First-principles data

Calculations on Pd4Ag3Sn2 in C2/m (constrained to the Pd4Cu3Sn2 lattice) with HSE06 yield a calculated E_g of 0.00 eV. Calculations on Zr2SnS4Te2 in Cm with LDA yield an electronic density of states near the Fermi level (within about 0.2 eV) of 0.227 states/eV per atom.